Computed values

Within GGA-PBEsol, a manganese-for-cobalt substitution (site 7 of 7) in Fe-Co compound Fe5Co7 (P3m1) (14.3% Mn substitution) (remark: doubtful) is found to have an average DOS within approximately ±0.4 eV of the Fermi level of 1.347 states/eV per atom, a spin polarization near the Fermi level of -5.43 %, a total spin magnetic moment of the cell of 8.171 μ_B and a largest local magnetic moment (spin contribution) of 2.076 μ_B.
Within r2SCAN+SOC, a neutral gold monovacancy (next to 6 In and 3 Y) in Y-Au-In compound YAuIn (P31m) (periodic cell with 27 atoms) is found to have an average DOS within approximately ±0.4 eV of the Fermi level of 0.433 states/eV per atom.
Neutral yttrium on the lanthanum site in La-Y-Co compound LaYCo2 (Amm2) (periodic cell with 28 atoms) was studied in r²SCAN, where its average DOS within approximately ±0.4 eV of the Fermi level equals 1.122 states/eV per atom.
Within r²SCAN, the Sc-Ti compound ScTi3 (P6_3/mmc) is found to have an average DOS within approximately ±0.4 eV of the Fermi level of 1.128 states/eV per atom.
Within HSE12s, neutral palladium on the niobium site (site 2 of 4) in niobium iridium palladium silicide Nb4IrPd3Si4 (Pm) (periodic cell with 24 atoms) is found to have an average DOS within approximately ±0.4 eV of the Fermi level of 0.391 states/eV per atom.
orthorhombic YPdAl was studied in r2SCAN+D3(BJ)-ATM, where its average DOS within approximately ±0.4 eV of the Fermi level equals 0.478 states/eV per atom.
A manganese-for-silicon substitution (next to 6 Co and 3 Ti) in titanium cobalt silicide TiCoSi (P-62m) (on 1 of 9 sublattice sites) was studied in GGA-PBEsol, where its average DOS within approximately ±0.4 eV of the Fermi level equals 0.773 states/eV per atom, its spin polarization near the Fermi level equals -1.04 %, its total spin magnetic moment of the cell equals 2.254 μ_B and its largest local magnetic moment (spin contribution) equals 1.612 μ_B.
Within r2SCAN+SOC, a neutral nitrogen monovacancy (site 1 of 3) in tantalum tungsten nitride Ta3W2N5 (P-6m2) (periodic cell with 40 atoms) is found to have an average DOS within approximately ±0.4 eV of the Fermi level of 0.276 states/eV per atom.
A titanium-for-tungsten substitution in tungsten boride WB2 (R-3m) (25% Ti substitution) was studied in M06-SX, where its average DOS within approximately ±0.4 eV of the Fermi level equals 0.175 states/eV per atom.
Within GGA-PBEsol, Al substituting for Ga (10-fold site) in BaZn2Ga6 (P4/mmm) (1 in 24) (remark: doubtful) is found to have an average DOS within approximately ±0.4 eV of the Fermi level of 0.332 states/eV per atom.
A molybdenum-for-niobium substitution in niobium vanadium indium carbide NbVInC (P-3m1) (on 1 of 8 sublattice sites) was studied in r²SCAN (remark: doubtful: the average over energy may be far from the value at the Fermi level itself, and can even change the other way), where its average DOS within approximately ±0.4 eV of the Fermi level equals 0.570 states/eV per atom.
Within WC, the Co-Al compound CoAl2 (P4/mmm) is found to have an average DOS within approximately ±0.4 eV of the Fermi level of 0.451 states/eV per atom.
An arsenic-for-aluminum substitution (next to 9 Al and 5 Ru) in Ru-Al compound Ru2Al3 (I4/mmm) (on 1 of 27 sublattice sites) was studied in HSE, where its average DOS within approximately ±0.4 eV of the Fermi level equals 0.194 states/eV per atom.
Ti2Sn (P63/mmc) was studied in HSE03, where its average DOS within approximately ±0.4 eV of the Fermi level equals 0.528 states/eV per atom.
A chlorine-for-selenium substitution (site 1 of 7) in ordered PtSe1.75Te0.25 (P3m1) (on 1 of 21 sublattice sites) was studied in rev-vdW-DF2, where its average DOS within approximately ±0.4 eV of the Fermi level equals 0.359 states/eV per atom.
Within optB88-vdW, As substituting for Se (site 3 of 4) in Ti2WMoSe8 (Imm2) (1 in 16) is found to have an average DOS within approximately ±0.4 eV of the Fermi level of 0.298 states/eV per atom.
Within r2SCAN+D3(BJ), a neutral selenium monovacancy (site 5 of 7) in SnPt3SSe7 (P3m1) (periodic cell with 48 atoms) is found to have an average DOS within approximately ±0.4 eV of the Fermi level of 0.194 states/eV per atom.
Within r2SCAN+D3(BJ)-ATM, the Ti-Cu-Al compound Ti3CuAl2 (P2/m) is found to have an average DOS within approximately ±0.4 eV of the Fermi level of 0.895 states/eV per atom.
Gd2Pd6In (P-3m1) was studied in LDA+U+SOC, where its average DOS within approximately ±0.4 eV of the Fermi level equals 0.372 states/eV per atom, its largest local magnetic moment (spin contribution) equals 6.871 μ_B and its maximum absolute local orbital moment equals 0.010 μ_B.
Within r2SCAN+SOC, V substituting for W in WTi3C4 (I4/mmm) (1 in 4) is found to have an average DOS within approximately ±0.4 eV of the Fermi level of 0.294 states/eV per atom.
the Hf-Bi compound HfBi3 (Cmcm) was studied in HSE, where its average DOS within approximately ±0.4 eV of the Fermi level equals 0.450 states/eV per atom, its isotropic shear modulus μ (Hill approximation) equals 28.60 GPa, its Hill-averaged Young's modulus equals 74.44 GPa, its Hill-averaged Poisson ratio equals 0.301, its vL (polycrystal) equals 2.887 km s⁻¹ and its transverse sound velocity vt of the polycrystalline aggregate equals 1.539 km s⁻¹.
Within optB88-vdW, a neutral silicon monovacancy in vanadium silicide VSi2 (I4/mmm) (periodic cell with 27 atoms) is found to have an average DOS within approximately ±0.4 eV of the Fermi level of 0.583 states/eV per atom.
Ca2Ir4CuGe3 (C222) was studied in optB88-vdW, where its average DOS within approximately ±0.4 eV of the Fermi level equals 0.386 states/eV per atom.
Within r²SCAN, a silver-for-platinum substitution (12-fold site) in Ti-Pt-Cu-Al compound TiPt2CuAl2 (P2/m) (on 1 of 12 sublattice sites) is found to have an average DOS within approximately ±0.4 eV of the Fermi level of 0.429 states/eV per atom.